Computed values

r2SCAN+SOC gives orthorhombic La2Ru2Al (100) (Immm) (6.0 Å slab) a work function φ of 2.99 eV.
r2SCAN+D3(BJ) predicts that a sheet of SbNbSe4 (C2/m) (2 layers) has a work function φ of 5.38 eV.
vdW-DF-C09 predicts that trigonal Zr4Sb2AsP (11-20) (P-3m1) (9.6 Å slab) has a work function φ of 3.81 eV.
LDA gives the (0001) surface of CsMo3S3 (P63/m) (11.0 Å film) a work function φ of 4.10 eV.
r2SCAN gives cubic CaRhP (001) (P213) (9.2 Å slab) a work function φ of 3.84 eV.
r2SCAN+rVV10 gives the (110) surface of Ti4IrCo (P4/mmm) (8.5 Å film) a work function φ of 4.24 eV.
optB88-vdW predicts that trigonal PtCu4Ga (11-20) (P-3m1) (4.1 Å slab) has a work function φ of 4.73 eV.
r2SCAN predicts that orthorhombic SrMg2In6 (100) (Immm) (4.4 Å slab) has a work function φ of 3.47 eV.